{"compound": "RbAgZrS3", "space_group": "Cmc21", "method": "hybrid DFT (HSE06)", "calculated min. direct gap [eV]": 2.22, "calculated band gap including spin-orbit coupling [eV]": 2.21}
{"compound": "wurtzite boron monophosphide", "system": "B-site Ge (GeB)", "method": "a hydrogen-like model (on r2SCAN's band mass)", "remark": "a hydrogen-like estimate", "depth of the defect donor level from the conduction band edge (HSE06 hybrid functional) [eV]": 0.06, "HSE06 ionization energy of the deepest defect level, measured from the nearer band edge [eV]": 0.06}